First-principles data

[DFT (r2SCAN)] LiBaP [P-6m2]: theoretical density = 3.81 g/cc, energy relative to competing phases = 39 meV per atom, energy of cohesion = 3.40 eV per atom
[DFT (PBE)] SnS2 [P-3m1]: theoretical density = 3.66 g/cc, energy relative to competing phases = -44 meV per atom, energy of cohesion = 3.48 eV per atom; vs expt.: SnS2 (α): density 4.5 g/cm³